WMo (Cmmm) (+1.6% uniaxial strain along [001], other dimensions held) was studied in EAM (force field), where its minimum optical phonon frequency ω<sub>min</sub> at the Γ point (imaginary modes negative) equals 142.6 cm⁻¹.
Within PET-MAD-S 1.6 (machine-learned potential), Sc<sub>3</sub>RuC<sub>4</sub> (Immm) ((001) plane strained biaxially by -3%) is found to have an E<sub>strained</sub> − E<sub>unstrained</sub> of 24.07 meV per atom and a ⟨σ<sub>∥</sub>⟩ (tension positive) of -11.85 GPa.